DFT results

When the Pd-Au-Zn compound PdAu₆Zn₂ in C2/m is calculated with DFT-r2SCAN, the colour CIELAB (L*) is 85, the colour CIELAB (a*) is -1, the colour CIELAB (b*) is 5 and the colour CIELAB (C*) is 5.
We ran DFT-r2SCAN on NbNi2Rh in Pmmn and found that its colour CIELAB (L*) is 82, its colour CIELAB (a*) is 0.00, its colour CIELAB (b*) is -2 and its colour CIELAB (C*) is 2.
We ran DFT-r2SCAN on the Pt-Ag-Au-Zn compound PtAgAuZn in P4mm and found that its colour CIELAB (L*) is 85, its colour CIELAB (a*) is 1, its colour CIELAB (b*) is 9 and its colour CIELAB (C*) is 9.
We ran DFT-r2SCAN on hexagonal Laves phase HfFe₂ and found that its colour CIELAB (L*) is 82, its colour CIELAB (a*) is -3, its colour CIELAB (b*) is 4 and its colour CIELAB (C*) is 5.
When the Ni-Cu-Ga compound NiCu₅Ga₂ in Pbam is calculated with DFT-r2SCAN, the colour CIELAB (L*) is 83, the colour CIELAB (a*) is -2, the colour CIELAB (b*) is 2 and the colour CIELAB (C*) is 3.
We ran DFT-r2SCAN on Ca₂Pt₃Ga₄Ge (calcium platinum gallium germanide) in P4̄m2 and found that its colour CIELAB (L*) is 85, its colour CIELAB (a*) is -3, its colour CIELAB (b*) is 10 and its colour CIELAB (C*) is 10.
We ran DFT-r2SCAN on ordered Zr₀.₅Ti₀.₅Zn₃ in P6̄m2 and found that its colour CIELAB (L*) is 75, its colour CIELAB (a*) is 0.00, its colour CIELAB (b*) is 0.00 and its colour CIELAB (C*) is 0.00.
When YAgGe₂ (yttrium silver germanide) in P4/mmm is calculated with DFT-r2SCAN, the colour CIELAB (L*) is 85, the colour CIELAB (a*) is 0.00, the colour CIELAB (b*) is 5 and the colour CIELAB (C*) is 5.